Simulation summary

Calculations on tetragonal SrLa$_{2}$Pt$_{2}$ (P4/mbm, tetragonal) with DFT-r2SCAN yield a V/N of 27.7 Å³ per atom. With DFT-r2SCAN, we obtain for tetragonal Mg$_{4}$RhAu$_{3}$ (P4/mmm, tetragonal) an absorption cross section per particle volume (C$_{abs}$/V) for a small sphere immersed in water, 400 to 700 nm of 15 μm²/μm³ and an absorption cross section per particle volume (C$_{abs}$/V) for a small sphere immersed in water, 700 to 1350 nm of 2.4 μm²/μm³. Calculations on heidornite (Na$_{2}$Ca$_{3}$B$_{5}$O$_{8}$(SO$_{4}$)$_{2}$(OH)$_{2}$Cl) with DFT-r2SCAN yield a Cl 3p orbital occupancy per atom of 5.7, a VBM-referenced center of mass of the occupied Cl 3p partial DOS of -0.89 eV, an O 2p orbital occupancy per atom of 5.0 and a VBM-referenced center of mass of the occupied O 2p partial DOS of -2.96 eV. Calculations on monoclinic Cd$_{2}$Ge$_{3}$O$_{8}$ (C2/m, monoclinic) with DFT-r2SCAN yield a r2SCAN E$_{g}$ w/o SOC of 2.47 eV. With DFT-r2SCAN, we obtain for orthorhombic ScMg$_{3}$Pt$_{4}$ (Pmma, orthorhombic) a perceptual lightness L* of 85, a CIELAB a* of 0.00, a CIE b* of 9 and a chroma in the CIE L*a*b* colour space of 9. Calculations on rhombohedral Pr$_{2}$Fe$_{17}$N$_{3}$ (R$\bar{3}$m, rhombohedral) with DFT-r2SCAN yield a ρλ along the worst axis of 39.5 ×10⁻¹⁶ Ω m² and a spin polarization P of the electric current of 34 %. With DFT-r2SCAN, we obtain for Sc3Cu4Zn2 (C2/m) a Sc 3d projected DOS at the Fermi level (states/eV per Sc atom) of 0.93, a Cu 3d projected DOS at the Fermi level (states/eV per Cu atom) of 0.077 and a Zn 3d projected DOS at the Fermi level (states/eV per Zn atom) of 0.008. Calculations on hexagonal LaZrNi$_{8}$B$_{2}$ (P6/mmm, hexagonal) with DFT-r2SCAN yield a C11 of 284 GPa, a C12 of 117 GPa, a C13 of 119 GPa, a C33 of 308 GPa and a C44 of 76.2 GPa. Calculations on monoclinic Hf$_{3}$O$_{3}$N$_{2}$ (Cm, monoclinic) with r²SCAN shifted to the HSE06 gap yield a refractive index at 589 nm at 42° to the c axis of 2.22, a refractive index at 589 nm for light polarized along b of 2.26 and a n(589 nm) at 42° from the a axis of 2.27. Calculations on Heusler HoAg2In with DFT-r2SCAN yield an absorptive part of the interband relative permittivity at 0.5 eV of 17, an absorptive part of the interband relative permittivity at 0.75 eV of 12, an absorptive part of the interband relative permittivity at 1 eV of 23, an absorptive part of the interband relative permittivity at 1.25 eV of 24, an absorptive part of the interband relative permittivity at 1.5 eV of 20 and an absorptive part of the interband relative permittivity at 2 eV of 23. Calculations on tetragonal SbOF$_{3}$ (P4$_{2}$/mnm, tetragonal) with r²SCAN+rVV10 yield a magnitude of C$_{Q}$(O) of 11.2 MHz and a highest-frequency O NQR line of 3.37 MHz. With DFT-HSE06, we obtain for trigonal RbYVCl$_{6}$ (P$\bar{3}$1c, trigonal) a theoretical minimum direct band gap of 4.32 eV. With DFT-r2SCAN, we obtain for triclinic Rb$_{4}$PoO$_{5}$ (P$\bar{1}$, triclinic) an energy above the convex hull of 0.0 meV per atom, a cohesive energy E$_{c}$ of 3.28 eV atom⁻¹, a mass density of 5.25 g/cc and a formation energy per atom including spin-orbit coupling of -1.276 eV atom⁻¹. Calculations on Pb2LaUS6 (R3) with DFT-HSE06 yield a theoretical minimum direct band gap of 2.23 eV. With DFT-r2SCAN, we obtain for orthorhombic YZr$_{3}$ (Cmcm, orthorhombic) a perceptual lightness L* of 83, a CIELAB a* of 0.00, a CIE b* of 1 and a chroma in the CIE L*a*b* colour space of 1. Calculations on hexagonal Sc$_{3}$CoGa$_{3}$Ge$_{2}$ (P$\bar{6}$2m, hexagonal) with DFT-r2SCAN yield a C11 of 191 GPa, a C12 of 58.8 GPa, a C13 of 64.3 GPa, a C33 of 208 GPa and a C44 of 95.0 GPa. With DFT-r2SCAN, we obtain for cubic LaCu$_{12}$Be (Fm$\bar{3}$c, cubic) a V/N of 13.2 Å³ per atom. Calculations on monoclinic ZnNiAs$_{2}$O$_{7}$ (P2$_{1}$/c, monoclinic) with r²SCAN+U yield a magnitude of C$_{Q}$(Ni) of 26.2 MHz and a highest-frequency Ni NQR line of 13.3 MHz. With r²SCAN+U+rVV10, we obtain for MnTeCl6 (C2/m) a net magnetic moment μ of 0.00 Bohr magnetons per atom. Calculations on orthorhombic GdPdSn (Pnma, orthorhombic) with DFT-r2SCAN yield a magnitude of C$_{Q}$(Pd) of 73.7 MHz, a highest-frequency Pd NQR line of 21.5 MHz, an EFG V$_{zz}$ (Sn) of 11.0 ×10²¹ V/m² and an EFG asymmetry (Sn) of 0.02. With DFT-r2SCAN, we obtain for orthorhombic YTi$_{2}$Si$_{4}$ (Immm, orthorhombic) a ħω_p (intraband, unscreened) of 3.25 eV, a lowest principal unscreened plasma frequency of 2.85 eV, a lowest plasmon frequency of 17.39 eV, a LSPR quality factor −ε′/ε″ (λ = 633 nm) of 0.07, a solar absorptance of an opaque sample of 45 % and a visible transmittance T$_{vis}$ at a film thickness of 10 nm of 28 %. Calculations on FeB-type manganese monoboride with DFT-r2SCAN yield a ħω_p of 2.73 eV, a √⟨v_F²⟩ of 3.54 ×10⁵ m/s, a bulk resistivity × electron mean free path of 24.4 ×10⁻¹⁶ Ω m², a minimum plasma energy ħω_p of 2.71 eV, a largest principal plasma frequency of 2.74 eV and a product of resistivity and electron mean free path along the most favourable axis of 23.5 ×10⁻¹⁶ Ω m². With DFT-r2SCAN, we obtain for Ni3Pt (Cmmm) a mass density of 13 g/cc. Calculations on Y2Pt4Zn5 (Fmmm) with DFT-r2SCAN yield an absorptive part of the interband relative permittivity at 3 eV of 10 and an absorptive part of the interband relative permittivity at 5 eV of 7.3.